Within r²SCAN, SrHg$_{2}$Sn$_{2}$ (C2/m, monoclinic) is found to have an electron occupation of the 5d subshell per mercury atom of 9.9, an occupied Hg 5d band centre relative to E$_{F}$ of -7.77 eV, an electron occupation of the 5s subshell per tin atom of 1.7, an occupied Sn 5s band centre relative to E$_{F}$ of -7.51 eV, an electron occupation of the 5p subshell per tin atom of 3.5 and an occupied Sn 5p band centre relative to E$_{F}$ of -2.67 eV.